Simulation summary

crystal	space group	method	result
HfV4Mo	F-43m	DFT-r2SCAN	magnetisation 0.053 T; spin polarisation at Fermi level -21 %
Rb2LiGdF6	Fm-3m	DFT-r2SCAN	magnetisation 0.51 T
CuSc4N3	P63/mmc	DFT-r2SCAN	magnetisation 0.13 T; spin polarisation at Fermi level 2 %
HfFeGa	Amm2	DFT-r2SCAN	magnetisation 0.16 T; spin polarisation at Fermi level 17 %
SrYRh6B4	Pmmm	DFT-r2SCAN	magnetisation 0.015 T; spin polarisation at Fermi level 8 %
Pd6AgAu	C2/m	DFT-r2SCAN	magnetisation 0.13 T; spin polarisation at Fermi level -58 %
FePt5Ag2	I4/mmm	DFT-r2SCAN	magnetisation 0.48 T; spin polarisation at Fermi level -19 %
Rb2NpO3	Cmc21	DFT-r2SCAN	magnetisation 0.27 T
Yb2MgIrO6	R-3	DFT-r2SCAN	magnetisation 0.30 T; spin polarisation at Fermi level -100 %
CaPuO2(SeO3)2	P-1	DFT-r2SCAN	magnetisation 0.13 T
EuNpO4	R-3m	DFT-r2SCAN	magnetisation 1.19 T; spin polarisation at Fermi level 100 %
KBa2MnCl8	P-1	r²SCAN+U+rVV10	magnetisation 0.14 T
WMnNi14	P4/mmm	DFT-r2SCAN	magnetisation 0.74 T; spin polarisation at Fermi level -63 %
La4AuIn3	P4/mmm	DFT-r2SCAN	magnetisation 0.012 T; spin polarisation at Fermi level 16 %
Ti6CuGa5	Cmmm	DFT-r2SCAN	magnetisation 0.083 T; spin polarisation at Fermi level 0.0 %
Y4IrCl5	C2/m	r²SCAN+rVV10	magnetisation 0.035 T; spin polarisation at Fermi level -74 %